Calculated properties

[HSE06] trigonal Hf-Pd-Ni-Al compound Hf2PdNi3Al2 [P3m1], neutral nickel antisite on the aluminum site (Ni_Al) (next to 6 Ni), 32 atoms per supercell: D(E) averaged from about 0.4 eV below to about 0.4 eV above E_F = 0.437 states/eV per atom
[HSE12s] rhombohedral Y-Zr-Cu compound YZr2Cu9 [R-3m], neutral yttrium antisite on the zirconium site (Y_Zr), 36 atoms per supercell: D(E) averaged from about 0.4 eV below to about 0.4 eV above E_F = 0.558 states/eV per atom
[HSE06] hexagonal Ti6Ga2C (titanium gallium carbide) [P-62m], neutral carbon antisite on the gallium site (C_Ga), 27 atoms per supercell: D(E) averaged from about 0.4 eV below to about 0.4 eV above E_F = 0.515 states/eV per atom
[HSE06+D3(BJ)] triclinic MoVS3Se [P1]: D(E) averaged from about 0.4 eV below to about 0.4 eV above E_F = 0.336 states/eV per atom
[r²SCAN] trigonal Zr-Cu-Sn compound ZrCuSn [P31m], neutral copper antisite on the tin site (Cu_Sn) (3-fold site), 27 atoms per supercell: D(E) averaged from about 0.4 eV below to about 0.4 eV above E_F = 0.461 states/eV per atom
[HISS] orthorhombic Ti-Cu compound TiCu2 (100) surface [Cmcm], 15.7 Å thick film: D(E) averaged from about 0.4 eV below to about 0.4 eV above E_F = 0.535 states/eV per atom
[r2SCAN-L] AgTaS3 [Cmcm], Pt substituting for Ag, 1 in 6: D(E) averaged from about 0.4 eV below to about 0.4 eV above E_F = 0.184 states/eV per atom
[GGA-PBEsol] hexagonal EuGaGe (europium gallium germanide) [P63/mmc], neutral gallium vacancy (V_Ga), 36 atoms per supercell (remark: doubtful): D(E) averaged from about 0.4 eV below to about 0.4 eV above E_F = 2.287 states/eV per atom
[LDA] tetragonal La-Pd-Cu-Al compound La2PdCu3Al4 [P-4m2], neutral lanthanum antisite on the palladium site (La_Pd), 40 atoms per supercell: D(E) averaged from about 0.4 eV below to about 0.4 eV above E_F = 0.619 states/eV per atom
[r²SCAN] orthorhombic Pt6Cu5Sb (platinum copper antimonide) [Immm]: D(E) averaged from about 0.4 eV below to about 0.4 eV above E_F = 0.413 states/eV per atom
[LDA] MnSeF [P3m1]: D(E) averaged from about 0.4 eV below to about 0.4 eV above E_F = 0.440 states/eV per atom, degree of spin polarisation around E_F = 59.38 %, maximum site-projected spin moment = 3.967 μ_B
[HSE12] lautite (CuAsS) [Pnma], N substituting for S, 1 in 8: D(E) averaged from about 0.4 eV below to about 0.4 eV above E_F = 0.116 states/eV per atom
[HSE06] Mo2Ru3Co2 [P3m1]: D(E) averaged from about 0.4 eV below to about 0.4 eV above E_F = 0.606 states/eV per atom, degree of spin polarisation around E_F = -7.52 %, maximum site-projected spin moment = 2.255 μ_B
[r²SCAN] tetragonal Ge4SiC [I-4m2]: D(E) averaged from about 0.4 eV below to about 0.4 eV above E_F = 0.066 states/eV per atom
[HSE06] tetragonal Mg-Hf-Pd compound Mg2HfPd9 [P4/mmm], magnesium-site cadmium (Cd_Mg), 1 in every 4 substituted: D(E) averaged from about 0.4 eV below to about 0.4 eV above E_F = 0.532 states/eV per atom
[HSE06] Ta6W5Mo [Immm], neutral Ta vacancy (next to 1 Mo and 7 W), 24-atom cell: D(E) averaged from about 0.4 eV below to about 0.4 eV above E_F = 0.692 states/eV per atom